Simulation summary

Q: What does r2SCAN meta-GGA give for cubic MgVO3 (Pm-3m, cubic)?
A: The density of states within about 0.2 eV of the Fermi level is 0.310 states/eV per atom.

Q: What does DFT (PBEsol) give for Co3Ag (P-6m2)?
A: The density of states within about 0.2 eV of the Fermi level is 0.981 states/eV per atom, the mean Fermi velocity is 2.845 10⁵ m/s, the spin polarisation near the Fermi level is -66.05 % and the largest spin moment on one atom is 1.679 μB.

Q: What does rev-vdW-DF2 give for SrZrBi2 (R-3m)?
A: The density of states within about 0.2 eV of the Fermi level is 0.262 states/eV per atom and the mean Fermi velocity is 5.614 10⁵ m/s.

Task: estimate the TPSS result for tetragonal MnFePd3Ni3 (P-4m2, tetragonal).
Answer: density of states within about 0.2 eV of the Fermi level 0.652 states/eV per atom, spin polarisation near the Fermi level -45.16 % and largest spin moment on one atom 3.601 μB